Q: What does r²SCAN give for Ti₆FeRu (#139)?
A: The minimum Ti–Fe interatomic distance is 2.61 Å, the minimum Ti–Ru interatomic distance is 2.61 Å and the NN Ti–Ti separation is 2.83 Å.